Computed values

We ran harmonic transition-state theory on rev-vdW-DF2 on the reaction H2O* → OH* + H* on Al-terminated RuAl(100) precovered with 20.5 O per nm² (1.07 nm² cell) (remark: this method missed its lab check on clean surfaces' barriers; the surface itself rearranges; the layer has a lower arrangement that the search missed; the barrier may be too high, as the path starts above the reactants' lowest state; the layer rearranges into a higher form than its reference, and a lower one may exist; may include a further rebuilding of the surface) and found that its log10 k_f(200 °C) in s⁻¹ is -8.4, its log10 k_f(300 °C) in s⁻¹ is -4.6 and its log10 k_f(400 °C) in s⁻¹ is -1.9. When the reaction Ru(acac)3* → Ru(acac)2* + acac* on Ru(0001) precovered with 3.8 NH per nm² (1.59 nm² cell, acac: acetylacetonate) is calculated with harmonic transition-state theory on optB88-vdW//rev-vdW-DF2 (remark: the same calculation in rev-vdW-DF2 missed its lab check on clean surfaces' barriers; the barrier may be too high, as the path starts above the reactants' lowest state; DFT didn't follow the whole path; may be too fast, as any rise to the separated fragments isn't counted), the log10 k_f(200 °C) in s⁻¹ is 6.3, the log10 k_f(300 °C) in s⁻¹ is 7.4 and the log10 k_f(400 °C) in s⁻¹ is 8.1. When the Si etch reaction in which HF2⁻(aq) accompanied by NH4⁺(aq) cleaves the Si-Si bond of the model cluster SiH(SiH3)2-SiH3 (3 more waters included explicitly, 1 mol dm⁻³ etchant with its components already associated, proceeds associatively) is calculated with ωB97M-V/SMD//B3LYP-D4 (remark: this method missed its lab check), the gas-phase electronic contribution to ΔG‡ at 25 °C is 79.5 kJ mol⁻¹, the solvation contribution to the Gibbs free energy of activation (implicit solvent, 25 °C) is -4.8 kJ mol⁻¹, the zero-point component ΔE_ZPE of the Gibbs activation energy at 25 °C is -5.2 kJ mol⁻¹, the thermal enthalpy term ΔH‡_therm of the Gibbs energy of activation at 25 °C is 0.4 kJ mol⁻¹ and the entropy correction (-TΔS) to the Gibbs activation energy at 25 °C is 53.0 kJ mol⁻¹. When an extra Ru atom in amorphous AlN (charge +2, Fermi level at mid-gap, mean over cells' lowest sites) is calculated with r2SCAN+rVV10 on r2SCAN geometries (remark: not checked against measurements; a learned potential made the glass), the solution energy referenced to bulk Ru is 3.94 eV and the formation energy with μ_Ru set to the energy of an isolated Ru atom is -2.73 eV. We ran ωB97M-V//ωB97X-D3(BJ) on gaseous MnCl(CO)3⁻ (doublet, anion of: tricarbonylchloromanganese) and found that its ΔE_elec (quartet − doublet) is 0.28 eV. When the reaction Si-O + H2 → Si-H + H-O of one molecule with one Si-O bond in Si30C10O55H30 model of organosilicate glass (SiCOH) with a methyl-to-silicon ratio of 1:3 (one representative site, d(Si–O) = 1.6 Å, ∠Si–O–Si = 164°, attacked Si bound to 4 O, leaving O to 2 Si) is calculated with r2SCAN+rVV10 (remark: this method missed its lab check on reaction energies; the glass is a bond-switching model), the G(products) − G(reactants) at 25 °C with each gas at 1 bar is 1.85 eV, the G(products) − G(reactants) at 400 °C with each gas at 1 bar is 2.33 eV and the G(products) − G(reactants) at 900 °C with each gas at 1 bar is 2.97 eV. When CH3C(CH2)NH2* → CH2C(CH2)NH2* + H* on the Si-terminated CoSi2(111) surface is calculated with RPBE//rev-vdW-DF2 (remark: not checked against measurements), the ΔE_r (each adsorbed species calculated separately) is 0.11 eV. When a free-standing (001) film of 8 cation layers cut from monoclinic (P21/c) HfO2 (bare) is calculated with r2SCAN+rVV10 (remark: not checked against measurements), the effective coordination number in cation layer 1 from the surface, averaged over both faces is 4.9, the effective coordination number in cation layer 2 from the surface, averaged over both faces is 6.4, the effective coordination number in cation layer 3 from the surface, averaged over both faces is 6.6 and the effective coordination number in cation layer 4 from the surface, averaged over both faces is 6.7. We ran ωB97M-V//ωB97X-D3(BJ) on gaseous La(OH)3 (name: trihydroxolanthanum) and found that its positive-ion energy change on relaxing from the neutral's geometry is -1.17 eV and its energy change of the anion on relaxation from the neutral geometry is -0.07 eV. We ran RPBE on rescaled r2SCAN geometries on the Al-O pair (Al on Rh's site and interstitial O) in Rh (space group Fm-3m) (108-site supercell, 3.22 Å apart, sharing 2 host neighbours, O beside 4 Rh) (remark: not checked against measurements; the interaction reaches far, so further shells and periodic images may matter) and found that its binding energy E_b (positive values indicate an attractive interaction) is -0.047 eV. We ran ωB97M-V//ωB97X-D3(BJ) on the gas-phase dissociative ionization e⁻ + SiCpF → SiCp + F⁺ + 2 e⁻ (remark: not checked against measurements) and found that its thermochemical threshold E_th(0 K) is 23.83 eV. When the reaction Hf-O + NH3 → Hf-NH2 + H-O of one molecule with one Hf-O bond in HfSiO4 in non-crystalline form (at one 1.97 Å bond picked for a low transition state and for a low product, with the attacked Hf bonded to 6 O, and the leaving O to 2 Hf at an angle of 107° to the bond, in the product) is calculated with r2SCAN+rVV10 (remark: a learned potential made the glass; other bonds change too; the attacked bond doesn't fully break), the interatomic distance from the attacked Hf center to the leaving-group O is 2.13 angstrom, the Hf–N_mol distance at the attacked Hf is 2.31 angstrom, the separation of the migrating hydrogen from the molecule-derived nitrogen is 3.56 angstrom and the internuclear distance r from the migrating H to the leaving-group O is 0.97 angstrom. When interstitial H in zincblende Ge0.5Si0.5 (ordered model, q = +1) is calculated with HSE06 hybrid DFT, the shortest H–Si interatomic distance is 1.56 angstrom, the shortest H–Ge interatomic distance is 1.68 angstrom, the hydrogen–germanium separation for the 2nd through 4th closest neighboring germanium atoms is 3.09 angstrom and the hydrogen–silicon separation for the 2nd through 4th closest neighboring silicon atoms is 3.14 angstrom. When the gas-phase dissociative ionization e⁻ + V(O)H → VH + O⁺ + 2 e⁻ is calculated with PBE0-D3(BJ)//ωB97X-D3(BJ) (remark: not checked against measurements), the thermochemical threshold E_th(0 K) is 19.89 eV. When the reaction Ir(CH3C(O)CHC(CH2)O)(CO)2* → Ir(CO)2* + CH3C(O)CHC(CH2)O* on Si-terminated IrSi(011) (axes b < a < c) is calculated with harmonic transition-state theory on rev-vdW-DF2 (remark: this method missed its lab check on barriers), the lg(k_rev/s⁻¹) at 300 °C, site-normalised, unit coverages is -2.3. When a rutile cell of 8 TiO2 formula units in which 1 B and 1 Ta occupy Ti sites (lowest-energy configuration found, relaxed to zero stress, space group P1, parent rutile axes with a ≤ b) is calculated with r2SCAN+rVV10 (remark: not checked against measurements), the a is 4.601 angstrom, the lattice parameter b is 4.694 angstrom, the lattice parameter c is 2.920 angstrom, the volume per formula unit is 31.53 Å³ and the max. cell-angle deviation from 90° is 0.5 deg. We ran r2SCAN meta-GGA on Ru(0001)/TiN(111)(7 atomic planes, Ti-terminated, rock salt)/Ru(0001), with hcp Ru on both sides (layers named in order from the bottom, domain matching 9:7:9 in surface cells, strain within 1.6%, close-packed rows offset in azimuth by 19° then 19° relative to the preceding layer) (remark: an idealized interface) and found that its net charge per unit area of the bottom Ru from Bader analysis is -7.1 e/nm², its net Bader charge per unit area of the TiN is 14.3 e/nm² and its Q_Bader/A of the upper Ru is -7.1 e/nm². When a Si atom (bonded to 2 Si at 2.36 to 2.37 Å and 2 Ge at 2.40 Å; 7.4 Å into the Si0.5Ge0.5 from the Si0.5Ge0.5/SiO2 interface at the channel's lower face) in a stack of HfO2/SiO2/Si0.5Ge0.5(001) (channel strained to Si) is calculated with HSE06 hybrid DFT (remark: one small model of the interface; the alloy is an ordered stand-in), the IAO atomic charge of silicon in the electronic ground state is 0.05 e. We ran scalar-relativistic CCSD(T) on the isolated neutral Zn–Kr diatomic system (lowest-energy electronic solution found, vs. two non-interacting atoms) (remark: not checked against measurements) and found that its V(r = 0.8 Å) is 317.6 eV, its V(r = 0.9 Å) is 190.3 eV, its V(r = 1 Å) is 119.7 eV, its V(r = 1.1 Å) is 78.03 eV, its V(r = 1.2 Å) is 52.04 eV and its V(r = 1.3 Å) is 35.20 eV. We ran r2SCAN meta-GGA on Tl-substituted SiGe (F-43m, Ge-site dopant fraction 6.25%, dopant concentration 1.5×10²¹ cm⁻³) (neutral dopants arranged periodically in an ordered alloy, fixed undoped r2SCAN cell, without spin-orbit interaction) (remark: not checked against measurements) and found that its Fermi-surface spectral weight of the unfolded band is 66 %, its projection of the band onto Tl atoms at the Fermi surface is 11 % and its percentage contribution of the replaced atom to the undoped band at the Fermi level is 3.7 %. We ran ωB97M-V/C-PCM//B3LYP-D4 on the aqueous cleavage of the Si-O bond of C6H18O3Si3 (SMILES C[Si]1(C)O[Si](C)(C)[O:2][Si:1](C)(C)O1, between its mapped atoms) by acid hydrolysis with H3O⁺ (3 added explicit waters, c(etchant) = 1 mol/L, along the associative path) (remark: this method missed its lab check; probably too high, as the hydronium must stay beside the bond) and found that its Gibbs free energy barrier at 25 °C (largest rise from the reactants or any preceding minimum) is 91.9 kJ mol⁻¹ and its log₁₀(k_TST/s⁻¹) per bond (25 °C, [etchant] = 1 M) is -3.3. We ran r2SCAN + T-matrix and Boltzmann transport on Mg on Si's site in β-Si3N4 (space group P63/m) (neutral, 2 unpaired electrons, 1e20 defects/cm³) (remark: this method missed its lab check; leaves out scattering by the defect's spin or reorientation; this method makes the pure crystal's conductivity far too high; the force constants are rough; sensitive to a small gap between the defect's levels) and found that its phonon thermal conductivity normal to the c-axis at room temperature is 61.0 W m-1 K-1 and its lattice thermal conductivity along the c axis at room temperature is 109 W m-1 K-1. We ran ωB97M-V//PBE0-D3(BJ) on the gas-phase reaction TaH5 + H2S → TaH4(SH) + H2 (remark: not checked against measurements) and found that its molar enthalpy of reaction, Δ_rH_m, at 298 K is -130.5 kJ mol⁻¹, its ΔG_r at 298 K and 1 bar is -122 kJ mol⁻¹, its ΔG_r at 500 K and 1 bar is -117 kJ mol⁻¹ and its ΔG_r at 700 K and 1 bar is -113 kJ mol⁻¹. We ran PBEsol on r2SCAN geometries on antimony on a nitrogen site at an I2-type (0001) stacking fault in indium mononitride (InN) (space group P6_3mc) (charge state 0) (remark: not checked against measurements) and found that its segregation energy at the site closest to the fault plane (negative = bound) is -0.170 eV.